With r2SCAN+D3(BJ), we obtain for VW3S4Te4 [Pm] a volume of 21.8 Å³ per atom.

Calculations on hexagonal HfN2W [P-6, no. 174] with LAK yield an electronic density of states near the Fermi level (within about 0.4 eV) of 0.149 states/eV per atom.

With PBEsol, we obtain for SrO6Br2 [C2/c] an orientationally averaged effective hole mass (harmonic average) of 2.199 m0, a modulus of rigidity (Hill average) of 17.81 GPa, a polycrystalline Young's modulus (Hill) of 44.51 GPa, a Voigt-Reuss-Hill Poisson ratio ν_VRH of 0.249 and an isotropic aggregate V_P of 3.683 km/s.

With HSE06, we obtain for orthorhombic BaBrSe [Immm, no. 71] a calculated lowest direct bandgap of 2.906 eV.

Calculations on orthorhombic HLiTe [Pmc21, no. 26] (+1.5% (100) biaxial strain) with rev-vdW-DF2 yield an orientationally averaged effective hole mass (harmonic average) of 0.504 m0, a strain energy of 0.840 meV per atom and a mean in-plane stress (negative in compression) of 0.415 GPa.

Calculations on tetragonal CoMgMnPt [P-42m, no. 111] (-1% (100) biaxial strain) with r²SCAN yield a magnetic moment per atom of 1.30 μB per atom.

Calculations on Ba2Au2Zn [C2/m] (+1.6% biaxial strain in the (001) plane, other dimensions held) with HSE03 yield a calculated bandgap of 0.00 eV.

Calculations on monoclinic ordered Zn0.25Hg0.75P2 [C2/m, no. 12] (ε_biax = +1.5% in the (100) plane, all other strains zero) with r2SCAN+D3(BJ) (remark: doubtful: a control may not isolate what it is meant to, or may not be quite as described) yield an electronic density of states near the Fermi level (within about 0.4 eV) of 0.160 states/eV per atom, a strain energy of 3.343 meV per atom and a mean in-plane stress (negative in compression) of 1.767 GPa.

With PET-OMat-S (machine-learned potential), we obtain for orthorhombic Co3Ni7 [Amm2, no. 38] a lowest optical-branch frequency at the BZ center (negative for an imaginary mode) of 132.1 cm^-1.

Calculations on Pt3Ni3GeSi2 [I-4m2] (at 6 GPa) with MS2 yield a volume of 13.7 Å³ per atom.

With HSE06+D3, we obtain for triclinic C6H12N2O8 [P-1, no. 2] (6 GPa) a first-shell O bond distance (max.) of 1.253 Å and a volume change of -19.90 %.

Calculations on monoclinic Mo3N4Ti [P2/m, no. 10] with r²SCAN yield a heat of formation of -0.85 eV/atom.

Calculations on orthorhombic MoNbS8W2 [Pmm2, no. 25] with r2SCAN+D3(BJ) yield a cell parameter a of 3.214 Å, a lattice parameter b of 12.20 Å, a c of 5.567 Å, a density ρ of 6.187 g/cc, a mean nearest-neighbour (NN) spacing of 2.412 Å and a shortest S–neighbor distance in the first coordination shell of 2.404 Å.

Calculations on tetragonal C4Nb4Ti [I4/m, no. 87] with PBEsol yield a lowest optical-branch frequency at the BZ center (negative for an imaginary mode) of 208.9 cm^-1.

With MVS, we obtain for Fe4PdAl5 [P4/mmm] a magnetic moment per atom of 0.80 μB per atom.

Calculations on rhombohedral graphite (C) [R-3m, no. 166] (uniaxial strain ∥ [0001]: +2%) with TASK yield a reflectance R at λ = 589 nm of 25.68 %, a real refractive index (589 nm) of 2.414, an imaginary refractive index (589 nm) of 1.156, a real refractive index (193 nm) of 0.814 and an imaginary refractive index (193 nm) of 0.883. When unstrained C (phase not stated) is measured, the refractive index is 2.419.

Calculations on NbO [Pm-3m] (+4.5% shear strain between [001] and [110]) with AM05 yield an electronic density of states near the Fermi level (within about 0.2 eV) of 0.400 states/eV per atom, a strain energy of 8.829 meV per atom and a τ of 5.060 GPa.

With PBEsol, we obtain for orthorhombic MoTiV2 [Immm, no. 71] a lowest optical-branch frequency at the BZ center (negative for an imaginary mode) of 184.8 cm^-1.

With r²SCAN, we obtain for AuGeSb [P213] an electronic density of states near the Fermi level (within about 0.4 eV) of 0.337 states/eV per atom.

With r²SCAN, we obtain for tetragonal CCo2MgRu [P4/mmm, no. 123] a heat of formation of 0.01 eV/atom.

Calculations on cubic In12Mn [Im-3, no. 204] with PBEsol yield a volume of 24.1 Å³ per atom.

Calculations on orthorhombic MoSi4Ti3 [Pmmm, no. 47] (ε_biax = +3% in the (001) plane, all other strains zero) with r²SCAN yield a mean nearest-neighbour (NN) spacing of 2.607 Å, a shortest Ti–neighbor distance in the first coordination shell of 2.601 Å and a first-shell Ti bond distance (max.) of 2.934 Å.

With PBEsol, we obtain for Pb5Ge3O8 [Cm] a heat of formation of -1.17 eV/atom.

Calculations on orthorhombic Lu3MgRh3Zn2 [Amm2, no. 38] with HSE06 (remark: doubtful: it includes the strain energy of another functional's geometry) yield a heat of formation of -0.81 eV/atom.

With PBEsol, we obtain for TiRuRhIn [F-43m] a lowest optical-branch frequency at the BZ center (negative for an imaginary mode) of 204.2 cm^-1.

With HSE06+D3(BJ), we obtain for rhombohedral AsS2 [R-3m, no. 166] a volume of 19.1 Å³ per atom.

Calculations on monoclinic CF3I3Si [C2/m, no. 12] (1.5 GPa) with r2SCAN+D3(BJ)+SOC (remark: doubtful) yield an effective mass of electrons of 1.07 m0.

With LDA, we obtain for LaAlO [P4/nmm] (+1% biaxial strain in the (001) plane) an electronic density of states near the Fermi level (within about 0.2 eV) of 0.566 states/eV per atom.

Calculations on cubic GeNi2S4 [Fd-3m, no. 227] (+3% (001) biaxial strain) with r²SCAN (remark: doubtful) yield a strain energy of 5.885 meV per atom.

Calculations on tetragonal Br2Cl4K2Mn [I4/mmm, no. 139] (uniaxial strain ∥ [001]: +1.2%) with MACE-MPA-0 (machine-learned potential) yield a volume of 29.3 Å³ per atom.

Calculations on trigonal Pt3S5Se5V2 [P3m1, no. 156] with rev-vdW-DF2 yield a volume of 19.5 Å³ per atom.

Calculations on MgSnBi2 [I-42d] (at 3 GPa) with PET-OMAD-S (machine-learned potential) yield a volume of 34.5 Å³ per atom.